Calculated properties

## PbTi3 [Pm-3m]
EAM (force field) results
shear modulus (Hill average): 25.32 GPa
Young's modulus (Hill average): 70.42 GPa
elastic constant C11: 126.0 GPa
elastic constant C12: 97.87 GPa
elastic constant C44: 37.56 GPa
Poisson's ratio (Hill average): 0.391

## Fe4CoPdAu2 [I4/mmm]
PET-OMat-S (machine-learned potential) results
elastic constant C44: 75.66 GPa
Poisson's ratio (Hill average): 0.334
longitudinal speed of sound in a polycrystal: 4.239 km/s
transverse speed of sound in a polycrystal: 2.114 km/s
elastic Debye temperature: 293.6 K

## Pb2Cd2SnS5 [I4mm], +1% biaxial strain in the (110) plane
r2SCANh results
calculated smallest direct gap: 1.272 eV

## Hg3AsI3 [Pm]
HSE12 results
calculated smallest direct gap: 1.272 eV
hole mass (harmonic mean over directions): 0.184 m_e